Computed values

## SbO2 (C2), (110) surface
r2SCAN results
remark: may be polar
γ_surf: 0.49 J/m^2

## CuAuGe (Pmm2)
r2SCAN results
magnetization M: 0.00 Bohr magnetons per atom

## monoclinic Mn2Ni3Ga (C2/m)
r2SCAN results
site magnetic moment (max.): 3.73 Bohr magnetons
saturation magnetisation μ_0M_s: 1.52 T
abs(P(E_F)): 19 %
energetic preference for ferromagnetism over the lowest-lying alternative ordering: 34 meV per magnetic atom

## monoclinic Li7O2 (P2_1/m)
r2SCAN results
average volume per atom: 13.5 Å^3/atom

## triclinic LaSc3InN5 (P1)
r2SCAN results
average volume per atom: 14.5 Å^3/atom

## anatase (TiO2)
r²SCAN+rVV10 results
magnetization M: 0.00 Bohr magnetons per atom

## orthorhombic Cu2NiIn (Cmcm)
r2SCAN results
magnetization M: 0.00 Bohr magnetons per atom

## monoclinic CaBiO(PO4) (P2_1/c)
r²SCAN+rVV10 results
calculated band-gap energy: 4.56 eV